| Crystal | Space group | Functional | Remark | Magnetization M [μB per atom] |
|---|---|---|---|---|
| MnFe<sub>6</sub>As | I4/mmm | r2SCAN | - | 2.30 |
| Y<sub>2</sub>Au<sub>3</sub>Si | Cm | r2SCAN | - | 0.00 |
| Ba3MgO4 | P21/m | r2SCAN | - | 0.00 |
| Li<sub>2</sub>PtF<sub>6</sub> | P-31m | r2SCAN+rVV10 | - | 0.00 |
| BaPt(CN)4 | C2/m | r2SCAN+rVV10 | - | 0.00 |
| Ba<sub>2</sub>CuO<sub>2</sub>Cl<sub>2</sub> | P2<sub>1</sub>/m | r2SCAN+rVV10 | - | 0.00 |
| Pt6Ga2Al7 | R-3 | r2SCAN | - | 0.00 |
| spinel FeSc<sub>2</sub>S<sub>4</sub> | - | r2SCAN | - | 0.00 |
| SbF<sub>3</sub> | Pm-3m | r2SCAN+rVV10 | - | 0.00 |
| NdIrSi<sub>3</sub> | I4mm | r2SCAN | 4f moments left out | 0.00 |
| CaGa<sub>4</sub>As<sub>4</sub> | P-3m1 | PBE | - | 0.00 |
| SrInI<sub>3</sub> | Cmcm | r2SCAN+rVV10 | - | 0.00 |
| CsAgF<sub>3</sub> | I4/mcm | r2SCAN | - | 0.00 |
| Cs2LiInH6 | R-3m | r2SCAN | - | 0.00 |
| SrIF | P4/nmm | PBE | - | 0.00 |
| Cu2CdO2 | P41212 | HSE06 | - | 0.00 |